GGA-PBEsol predicts that a S–vacancy defect pair (S_O–V_O) in monoclinic hafnium dioxide (at the global minimum of its migration energy profile) (remark: a rival form or path lies close; not checked against measurements) has an algebraically smallest eigenvalue of Pij, the elastic dipole tensor, in the +2 charge state with EF at the valence-band edge (positive if the crystal expands) of 4.7 eV, a middle of the three eigenvalues of the elastic dipole P, charge state q = +2, Fermi level pinned at the VBM, P > 0 for expansion of 11.2 eV and a P1 in the +2 charge state for EF = Ev (elastic dipole principal values ordered P1 ≥ P2 ≥ P3, positive for dilatation of the crystal) of 14.9 eV.
HSE06-D3(BJ)//r2SCAN+rVV10 gives the reaction C10H23OSi* + H* → C10H24OSi at a full inhibitor layer of (dimethylamino)dimethyl(octyl)silane (bound by SiMe2(nOct)(NMe2) + H* → SiC10H23* + C2H7N; 0.7 per nm²) on methylated amorphous SiO2 with 2.8 Si-CH3/nm² and 1.4 OH/nm² (model of SiOCH) (A = 1.45 nm² per cell) (remark: r2SCAN+rVV10 missed its lab check on layers' densities and losses; crowded by its periodic images; from a constrained structure, not a true saddle; one patch of a glass that a learned potential made; the products lie above the transition state; the saddle may be that of another motion; the slab may have a lower form) a reaction barrier of 5.83 eV.